Calculated properties

Calculations on the aqueous conversion of [Hf(C2H3O2)2(OH)3(H2O)]⁻ (pentagonal bipyramidal, singlet, ligand bound by 3 carboxyl O) to [Hf(C2H3O2)2(OH)3]⁻ (pentagonal bipyramidal, singlet, ligand bound by 4 carboxyl O) (balanced by liquid water; ligand, in any protonation state: acetate) with r2SCAN-D4/SMD//B3LYP-D4 with no outer waters (remark: not checked against measurements) yield a standard Gibbs energy change at 25 °C of -6.5 kJ/mol. Calculations on the aqueous conversion of [Zr(C6H6NO6)(OH)(H2O)3] (dodecahedral, singlet, ligand bound by 1 amine N and 3 carboxyl O) to [Zr(C6H6NO6)(OH)(H2O)2] (capped octahedral, singlet, ligand bound by 1 amine N and 3 carboxyl O) (balanced by liquid water; ligand, in any protonation state: nitrilotriacetate) with ωB97M-V/SMD//B3LYP-D4 with no outer waters (remark: not checked against measurements) yield a standard Gibbs energy change at 25 °C of 0.3 kJ/mol. With PBE0-D3(BJ)/SMD//B3LYP-D4 with no outer waters, we obtain for the aqueous conversion of [MoO(C6H4O2)(C6H5O2)2] (distorted octahedral, singlet, ligand bound by 4 phenolic O and 1 phenolic OH, protonated at coordinated phenolic O and phenolic O) to [MoO2(C6H5O2)2(C6H6O2)] (octahedral, singlet, ligand bound by 2 phenolic O and 2 phenolic OH, protonated at coordinated phenolic O ×2 and phenolic O ×2) (balanced by liquid water; ligand, in any protonation state: catecholate) (remark: not checked against measurements) a standard Gibbs energy change at 25 °C of 32.2 kJ/mol. With PBE0-D3(BJ)/SMD//B3LYP-D4 with no outer waters, we obtain for the aqueous conversion of [TeF3(OH)] (seesaw, singlet) to [TeF3(OH)(H2O)] (square pyramidal, singlet) (balanced by liquid water) (remark: not checked against measurements) a standard Gibbs energy change at 25 °C of 2.3 kJ/mol. With r2SCAN-D4/SMD//B3LYP-D4 with no outer waters, we obtain for the aqueous conversion of [Mn(C6H5O2)(H2O)4]⁺ (octahedral, sextet, ligand bound by 1 phenolic O and 1 phenolic OH, protonated at coordinated phenolic O) to [Mn(C6H5O2)(H2O)5]⁺ (octahedral, sextet, ligand bound by 1 phenolic O, protonated at phenolic O) (balanced by liquid water; ligand, in any protonation state: catecholate) (remark: not checked against measurements) a standard Gibbs energy change at 25 °C of 15.7 kJ/mol. With ωB97M-V/SMD//B3LYP-D4 with no outer waters, we obtain for the aqueous conversion of [Ru(C2H7NO)2(H2O)2]²⁺ (octahedral, singlet, ligand bound by 2 alcohol OH and 2 amine N, protonated at coordinated alcohol O ×2) to [Ru(C2H7NO)2(H2O)3]²⁺ (octahedral, singlet, ligand bound by 1 alcohol OH and 2 amine N, protonated at alcohol O and coordinated alcohol O) (balanced by liquid water; ligand, in any protonation state: ethanolamine) (remark: not checked against measurements) a standard Gibbs energy change at 25 °C of 19.7 kJ/mol. With LC-ωPBE-D3(BJ)/SMD//B3LYP-D4 with no outer waters, we obtain for the aqueous conversion of [Hg(C5H7O2)(H2O)3]⁺ (roughly seesaw, singlet, ligand bound by 1 C) to [Hg(C5H7O2)(H2O)]⁺ (linear, singlet, ligand bound by 1 C) (balanced by liquid water; ligand, in any protonation state: acetylacetonate) (remark: not checked against measurements) a standard Gibbs energy change at 25 °C of -9.1 kJ/mol. Calculations on the aqueous conversion of [Ce(NO2)(H2O)7]²⁺ (distorted capped square antiprismatic, doublet, ligand bound by 2 O) to [Ce(NO2)(H2O)8]²⁺ (capped square antiprismatic, doublet, ligand bound by 1 O) (balanced by liquid water; ligand, in any protonation state: nitrite) with r2SCAN-D4/SMD//B3LYP-D4 with no outer waters (remark: not checked against measurements; Ce's f orbital was held fixed, which can move it by several kJ/mol) yield a standard Gibbs energy change at 25 °C of 10.0 kJ/mol. With ωB97M-V/SMD//B3LYP-D4 with no outer waters, we obtain for the aqueous conversion of [Ce(C2H3O2)(OH)(H2O)6]²⁺ (tricapped trigonal prismatic, singlet, ligand bound by 2 carboxyl O) to [Ce(C2H3O2)(OH)(H2O)5]²⁺ (dodecahedral, singlet, ligand bound by 2 carboxyl O) (balanced by liquid water; ligand, in any protonation state: acetate) (remark: not checked against measurements) a standard Gibbs energy change at 25 °C of -2.8 kJ/mol. Calculations on the aqueous conversion of [Sr(C2H7O7P2)(H2O)7]⁺ (capped square antiprismatic, singlet, ligand bound by 2 phosphoryl O, protonated at alcohol O and phosphoryl O ×3) to [Sr(C2H7O7P2)(H2O)4]⁺ (pentagonal bipyramidal, singlet, ligand bound by 1 alcohol OH and 2 phosphoryl O, protonated at coordinated alcohol O and phosphoryl O ×3) (balanced by liquid water; ligand, in any protonation state: 1-hydroxyethane-1,1-diphosphonate) with PBE0-D3(BJ)/SMD//B3LYP-D4 with no outer waters (remark: not checked against measurements) yield a standard Gibbs energy change at 25 °C of -21.8 kJ/mol. With ωB97M-V/SMD//B3LYP-D4 with 12 explicit outer waters and a learned potential's vibrations, we obtain for the aqueous conversion of [Ta(C6H10NO4)(OH)2(H2O)] (capped trigonal prismatic, singlet, ligand bound by 2 alcohol O, 1 amine N and 1 carboxyl O) to [Ta(C6H10NO4)(OH)2] (octahedral, singlet, ligand bound by 2 alcohol O, 1 amine N and 1 carboxyl O) (balanced by liquid water; ligand, in any protonation state: bicinate) (remark: not checked against measurements; unsure by about 10 kJ/mol) a standard Gibbs energy change at 25 °C of 17.0 kJ/mol. With r2SCAN-D4/SMD//B3LYP-D4 with no outer waters, we obtain for the aqueous conversion of [WCl2(OH)4]²⁻ (octahedral, triplet) to [WOCl2(OH)2]²⁻ (trigonal bipyramidal, singlet) (balanced by liquid water) (remark: not checked against measurements) a standard Gibbs energy change at 25 °C of 57.7 kJ/mol. Calculations on the aqueous conversion of [Ga(C3H4N2)3(H2O)3]³⁺ (octahedral, singlet, ligand bound by 3 ring N, protonated at ring N ×3) to [Ga(C3H4N2)3(H2O)2]³⁺ (trigonal bipyramidal, singlet, ligand bound by 3 ring N, protonated at ring N ×3) (balanced by liquid water; ligand, in any protonation state: imidazole) with LC-ωPBE-D3(BJ)/SMD//B3LYP-D4 with no outer waters (remark: not checked against measurements) yield a standard Gibbs energy change at 25 °C of 8.0 kJ/mol. Calculations on the aqueous conversion of [TiCl3(OH)(H2O)2]⁻ (octahedral, doublet) to [TiCl3(OH)(H2O)]⁻ (trigonal bipyramidal, doublet) (balanced by liquid water) with PBE0-D3(BJ)/SMD//B3LYP-D4 with no outer waters (remark: not checked against measurements) yield a standard Gibbs energy change at 25 °C of 5.9 kJ/mol. Calculations on the aqueous conversion of [Ge(C4H4O6)(H2O)] (distorted trigonal pyramidal, singlet, ligand bound by 1 alcohol O and 1 carboxyl O, protonated at alcohol O and carboxyl O) to [Ge(C4H5O6)(OH)(H2O)] (seesaw, singlet, ligand bound by 1 alcohol OH and 1 carboxyl O, protonated at alcohol O, carboxyl O and coordinated alcohol O) (balanced by liquid water; ligand, in any protonation state: L-tartrate) with r2SCAN-D4/SMD//B3LYP-D4 with no outer waters (remark: not checked against measurements) yield a standard Gibbs energy change at 25 °C of 23.1 kJ/mol. Calculations on the aqueous conversion of [AsO(C6H4O2)]⁻ (trigonal pyramidal, singlet, ligand bound by 2 phenolic O) to [AsO(C6H5O2)(OH)]⁻ (trigonal pyramidal, singlet, ligand bound by 1 phenolic O, protonated at phenolic O) (balanced by liquid water; ligand, in any protonation state: catecholate) with ωB97M-V/SMD//B3LYP-D4 with 12 explicit outer waters and a learned potential's vibrations (remark: not checked against measurements; unsure by about 10 kJ/mol) yield a standard Gibbs energy change at 25 °C of 19.0 kJ/mol. With PBE0-D3(BJ)/SMD//B3LYP-D4 with no outer waters, we obtain for the aqueous conversion of [Te(H2PO4)(OH)3] (seesaw, singlet, ligand bound by 1 phosphoryl O, protonated at phosphoryl O ×2) to [Te(H2PO4)(OH)3(H2O)] (square pyramidal, singlet, ligand bound by 1 phosphoryl O, protonated at phosphoryl O ×2) (balanced by liquid water; ligand, in any protonation state: phosphate) (remark: not checked against measurements) a standard Gibbs energy change at 25 °C of 8.1 kJ/mol. Calculations on the aqueous conversion of [Zr(P2O7)(H2O)6] (square antiprismatic, singlet, ligand bound by 2 phosphoryl O) to [Zr(HP2O7)(OH)(H2O)4] (pentagonal bipyramidal, singlet, ligand bound by 2 phosphoryl O, protonated at phosphoryl O) (balanced by liquid water; ligand, in any protonation state: pyrophosphate) with PBE0-D3(BJ)/SMD//B3LYP-D4 with no outer waters (remark: not checked against measurements) yield a standard Gibbs energy change at 25 °C of -21.0 kJ/mol. Calculations on the aqueous conversion of [Hf(C2H3O2)(OH)2(H2O)4]⁺ (distorted dodecahedral, singlet, ligand bound by 2 carboxyl O) to [Hf(C2H3O2)(OH)2(H2O)3]⁺ (octahedral, singlet, ligand bound by 1 carboxyl O) (balanced by liquid water; ligand, in any protonation state: acetate) with LC-ωPBE-D3(BJ)/SMD//B3LYP-D4 with no outer waters (remark: not checked against measurements) yield a standard Gibbs energy change at 25 °C of -14.9 kJ/mol. With ωB97M-V/SMD//B3LYP-D4 with 12 explicit outer waters and a learned potential's vibrations, we obtain for the aqueous conversion of [Zr(C2H3O2)2(H2O)4]²⁺ (dodecahedral, singlet, ligand bound by 4 carboxyl O) to [Zr(C2H3O2)2(H2O)6]²⁺ (square antiprismatic, singlet, ligand bound by 2 carboxyl O) (balanced by liquid water; ligand, in any protonation state: acetate) (remark: not checked against measurements; unsure by about 10 kJ/mol) a standard Gibbs energy change at 25 °C of 13.0 kJ/mol. With PBE0-D3(BJ)/SMD//B3LYP-D4 with no outer waters, we obtain for the aqueous conversion of [Hg(NO3)(OH)(H2O)2] (distorted seesaw, singlet, ligand bound by 1 O) to [Hg(NO3)(OH)] (linear, singlet, ligand bound by 1 O) (balanced by liquid water; ligand, in any protonation state: nitrate) (remark: not checked against measurements) a standard Gibbs energy change at 25 °C of -15.4 kJ/mol. With ωB97M-V/SMD//B3LYP-D4 with 12 explicit outer waters and a learned potential's vibrations, we obtain for the aqueous conversion of [Ba(C2H5O7P2)(H2O)6]⁻ (tricapped trigonal prismatic, singlet, ligand bound by 3 phosphoryl O, protonated at alcohol O and phosphoryl O) to [Ba(C2H5O7P2)(H2O)5]⁻ (dodecahedral, singlet, ligand bound by 3 phosphoryl O, protonated at alcohol O and phosphoryl O) (balanced by liquid water; ligand, in any protonation state: 1-hydroxyethane-1,1-diphosphonate) (remark: not checked against measurements; unsure by about 10 kJ/mol) a standard Gibbs energy change at 25 °C of 13.0 kJ/mol. With LC-ωPBE-D3(BJ)/SMD//B3LYP-D4 with no outer waters, we obtain for the aqueous conversion of [La(C6H5O2)(H2O)8]²⁺ (tricapped trigonal prismatic, singlet, ligand bound by 1 phenolic O, protonated at phenolic O) to [La(C6H5O2)(H2O)7]²⁺ (square antiprismatic, singlet, ligand bound by 1 phenolic O, protonated at phenolic O) (balanced by liquid water; ligand, in any protonation state: catecholate) (remark: not checked against measurements) a standard Gibbs energy change at 25 °C of -10.3 kJ/mol. With ωB97M-V/SMD//B3LYP-D4 with no outer waters, we obtain for the aqueous conversion of [Ca(H2SiO4)(H2O)6] (capped octahedral, singlet, ligand bound by 1 O, protonated at O ×2) to [Ca(H3SiO4)(OH)(H2O)6] (dodecahedral, singlet, ligand bound by 1 O, protonated at O ×3) (balanced by liquid water; ligand, in any protonation state: silicate) (remark: not checked against measurements) a standard Gibbs energy change at 25 °C of 6.6 kJ/mol. With ωB97M-V/SMD//B3LYP-D4 with no outer waters, we obtain for the aqueous conversion of [Ce(C2H3O2)2(H2O)6]²⁺ (bicapped square antiprismatic, singlet, ligand bound by 4 carboxyl O) to [Ce(C2H3O2)2(H2O)7]²⁺ (capped square antiprismatic, singlet, ligand bound by 2 carboxyl O) (balanced by liquid water; ligand, in any protonation state: acetate) (remark: not checked against measurements) a standard Gibbs energy change at 25 °C of 23.0 kJ/mol. Calculations on the aqueous conversion of [Sn(C6H4O2)2(H2O)2] (distorted octahedral, singlet, ligand bound by 4 phenolic O) to [Sn(C6H4O2)(C6H5O2)(OH)(H2O)2] (octahedral, singlet, ligand bound by 3 phenolic O, protonated at phenolic O) (balanced by liquid water; ligand, in any protonation state: catecholate) with PBE0-D3(BJ)/SMD//B3LYP-D4 with no outer waters (remark: not checked against measurements) yield a standard Gibbs energy change at 25 °C of 15.6 kJ/mol. Calculations on the aqueous conversion of [MoO(C3H2O4)(OH)(H2O)2] (octahedral, doublet, ligand bound by 2 carboxyl O) to [MoO(C3H3O4)(OH)2(H2O)2] (octahedral, doublet, ligand bound by 1 carboxyl O, protonated at carboxyl O) (balanced by liquid water; ligand, in any protonation state: malonate) with ωB97M-V/SMD//B3LYP-D4 with 12 explicit outer waters and a learned potential's vibrations (remark: not checked against measurements; unsure by about 10 kJ/mol) yield a standard Gibbs energy change at 25 °C of 17.0 kJ/mol. With LC-ωPBE-D3(BJ)/SMD//B3LYP-D4 with no outer waters, we obtain for the aqueous conversion of [CuI2(H2O)]⁻ (distorted trigonal planar, singlet) to [CuI2]⁻ (linear, singlet) (balanced by liquid water) (remark: not checked against measurements) a standard Gibbs energy change at 25 °C of -11.3 kJ/mol. With ωB97M-V/SMD//B3LYP-D4 with no outer waters, we obtain for the aqueous conversion of [Co(C7H4O3)(H2O)4] (octahedral, quartet, ligand bound by 1 carboxyl O and 1 phenolic O) to [Co(C7H4O3)(H2O)5] (octahedral, quartet, ligand bound by 1 carboxyl O) (balanced by liquid water; ligand, in any protonation state: salicylate) (remark: not checked against measurements) a standard Gibbs energy change at 25 °C of 33.7 kJ/mol. Calculations on the aqueous conversion of [Zr(HPO4)(OH)(H2O)4]⁺ (pentagonal bipyramidal, singlet, ligand bound by 2 phosphoryl O, protonated at phosphoryl O) to [Zr(HPO4)(OH)(H2O)5]⁺ (dodecahedral, singlet, ligand bound by 2 phosphoryl O, protonated at phosphoryl O) (balanced by liquid water; ligand, in any protonation state: phosphate) with r2SCAN-D4/SMD//B3LYP-D4 with no outer waters (remark: not checked against measurements) yield a standard Gibbs energy change at 25 °C of 15.9 kJ/mol. With LC-ωPBE-D3(BJ)/SMD//B3LYP-D4 with no outer waters, we obtain for the aqueous conversion of [Sn(C2O4)2(H2O)2] (octahedral, singlet, ligand bound by 4 carboxyl O) to [Sn(C2HO4)(C2O4)(OH)(H2O)2] (octahedral, singlet, ligand bound by 3 carboxyl O, protonated at carboxyl O) (balanced by liquid water; ligand, in any protonation state: oxalate) (remark: not checked against measurements) a standard Gibbs energy change at 25 °C of 11.9 kJ/mol. With r2SCAN-D4/SMD//B3LYP-D4 with no outer waters, we obtain for the aqueous conversion of [WO2(C6H4NO2)(OH)2]⁻ (distorted octahedral, singlet, ligand bound by 1 carboxyl O and 1 ring N) to [WO3(C6H4NO2)]⁻ (trigonal bipyramidal, singlet, ligand bound by 1 carboxyl O and 1 ring N) (balanced by liquid water; ligand, in any protonation state: picolinate) (remark: not checked against measurements) a standard Gibbs energy change at 25 °C of 11.6 kJ/mol.